Computed values

monoclinic Al3ScZn2O8 (Cm) / MACE-MPA-0 (machine-learned potential) / bulk modulus 183 GPa
tetragonal LiBSe2 (I-42d) / GGA-PBEsol / bulk modulus 58 GPa